We ran GGA-PBE on the (001) surface of SiGe [C2/c] (5.6 Å film, hydrogen-capped) and found that its theoretical band gap is 2.1 eV. Measurements on Si0.5Ge0.5 (alloy, amorphous) find an optical gap of 1.45 eV (film, hydrogenated a-Si,Ge:H, about 50 at.% Ge, glow discharge, Tauc plot).

We ran GGA-PBEsol on the (100) surface of CrAs [Pnma] (8.4 Å film) (remark: doubtful: the cells may differ in a second way, such as a distortion that only some of them made, so their differences needn't come from the stated change) and found that its density of states within about 0.2 eV of the Fermi level is 0.668 states/eV per atom, its spin polarisation near the Fermi level is 42.63 % and its largest spin moment on one atom is 2.924 μB.

When the (110) face of rock-salt SnSe (14.7 Å film) is calculated with GGA-PBEsol, the surface energy is 0.4 J/m2.

We ran GGA-PBE on neutral antisite Ge on the Ti sublattice (Ge_Ti) (site 2 of 2) in GeTi2VO8 [Cmm2] (24-atom cell, from the pure elements) and found that its formation energy is 4.0 eV.

We ran GGA-PBE on CdHgSSe [R3m] (under -1.5% of biaxial strain in the (0001) plane (on the ordered crystal's own axes)) and found that its theoretical gap between filled and empty levels is 0.000 eV.

We ran GGA-PBEsol on the (110) face of Ni2PtFe [Pmmm] (8.4 Å film) and found that its density of states within about 0.2 eV of the Fermi level is 1.099 states/eV per atom, its spin polarisation near the Fermi level is -61.23 % and its largest spin moment on one atom is 2.982 μB.

We ran GGA-PBE on NiCoSi [F-43m] and found that its lattice constant a is 5.362 Å.

When the (100) face of NiPtSi2 [Pmn2_1] (7.0 Å film) is calculated with PET-OMAD-S (machine-learned potential), the surface energy is 1.8 J/m2.